According to r2SCAN meta-GGA, Er$_{2}$NiSb$_{2}$ (No. 115) has a ρ$_{calc}$ of 8.81 g/cm^3, a decomposition energy (negative if stable) of 11 meV atom⁻¹ and an electronic density of states at the Fermi level N(E$_{F}$) of 0.11 per eV per atom. According to vdW-DF-cx, BH$_{4}$LiO$_{4}$ (No. 5) has a ρ$_{calc}$ of 1.81 g/cm^3. When BH4LiO4 (orthorhombic, Pbca) is measured, the density is 1.825 g/cm³. According to r2SCAN meta-GGA, Cu3VO4 (I-42m) has a ρ$_{calc}$ of 5.53 g/cm^3, a decomposition energy (negative if stable) of 53 meV atom⁻¹ and a cohesive energy of 4.81 eV atom⁻¹. At the r2SCAN+rVV10 level, AgSrBiTe3 (Cmcm) shows a ρ$_{calc}$ of 7.00 g/cm^3, a decomposition energy (negative if stable) of 34 meV atom⁻¹ and a cohesive energy of 3.31 eV atom⁻¹. According to r2SCAN meta-GGA, O$_{6}$PdRa$_{2}$Te (No. 12) has a ρ$_{calc}$ of 8.31 g/cm^3 and a cohesive energy of 4.47 eV atom⁻¹. At the r2SCAN meta-GGA level, CdNa$_{2}$O$_{2}$ (No. 2) shows a ρ$_{calc}$ of 4.49 g/cm^3, a cohesive energy of 2.95 eV atom⁻¹ and an electronic density of states at the Fermi level N(E$_{F}$) of 0.032 per eV per atom. According to r2SCAN+rVV10, AuCeKS$_{3}$ (No. 63) has a ρ$_{calc}$ of 5.33 g/cm^3, a decomposition energy (negative if stable) of 17 meV atom⁻¹ and a cohesive energy of 4.51 eV atom⁻¹. According to r2SCAN meta-GGA, CsK$_{2}$ (No. 194) has a ρ$_{calc}$ of 1.26 g/cm^3, a decomposition energy (negative if stable) of -3 meV atom⁻¹, a cohesive energy of 0.80 eV atom⁻¹ and an electronic density of states at the Fermi level N(E$_{F}$) of 0.89 per eV per atom.